crystal; system; functional; remark; result
0°-aligned MoS₂/MoS₂ bilayer with both layers on AbA sites; under a vertical pressure of 8 GPa, sites lettered from the bottom, anions in capitals; LDA; not checked against measurements; "relative enthalpy ΔH with respect to AbA BcB stacking 348.84 meV per unit cell; d_int (distance between the layers' facing atomic planes) 3.085 angstrom"
parallel bilayer of H-MoTe2 with its upper layer shifted 1/6 of the cell's long diagonal from AbA AbA stacking; under a vertical pressure of 4 GPa, sites lettered from the bottom, anions in capitals, AbA BcB is at 1/3; r2SCAN+rVV10; not checked against measurements; "relative enthalpy ΔH with respect to AbA BcB stacking 157.29 meV per unit cell; d_int (distance between the layers' facing atomic planes) 3.510 angstrom; electrostatic potential step Δφ across the slab (vacuum above minus below) -21.9 mV"
0°-aligned MoSe₂ homobilayer with a lateral offset midway between those of AbA BcB and AbA CaC stacking; under a vertical pressure of 2 GPa, sites lettered from the bottom, anions in capitals; rev-vdW-DF2; "not checked against measurements; sensitive to the choice of valence shells"; "relative enthalpy ΔH with respect to AbA BcB stacking 30.85 meV per unit cell; d_int (distance between the layers' facing atomic planes) 3.058 angstrom"
0°-aligned WS₂ homobilayer with a lateral offset midway between those of AbA BcB and AbA CaC stacking; under a vertical pressure of 1 GPa, sites lettered from the bottom, anions in capitals; LDA; not checked against measurements; "relative enthalpy ΔH with respect to AbA BcB stacking 24.81 meV per unit cell; d_int (distance between the layers' facing atomic planes) 2.957 angstrom"
0°-aligned WSe₂/WSe₂ bilayer with both layers on AbA sites; under a vertical pressure of 4 GPa, sites lettered from the bottom, anions in capitals; r2SCAN+rVV10; not checked against measurements; "relative enthalpy ΔH with respect to AbA BcB stacking 201.11 meV per unit cell; d_int (distance between the layers' facing atomic planes) 3.471 angstrom"